Simulation summary

Task: estimate the r²SCAN result for Y2PtAg (Amm2).
Answer: modulus of rigidity (G) 27.3 GPa, elastic modulus (E) 74.3 GPa, Poisson ratio 0.36, crystallographic density Dx 8.59 g/cm3, incompressibility K 88.1 GPa and universal anisotropy factor AU 0.43

Task: estimate the r2SCAN+rVV10 result for KInSnCl4 (I4mm).
Answer: formation energy from the elements -1.37 eV per atom